PBEsol on HSE06 geometries run on zinc-blende GaP in F-43m, Mg on Ga's site next to O on P's site, charge -1, spin 1/2, about Cs symmetry, nucleus: P with 4 Ga at 2.36 to 2.38 Å, 2.38 Å from the atom with the most spin (remark: the isotropic part lacks core polarization; in a test radical the isotropic part was over 25% off the all-electron value) finished: A_iso(³¹P) = 41.4 MHz, anisotropic part of the ³¹P hyperfine tensor, (A∥ − a_iso)/2 = 11.0 MHz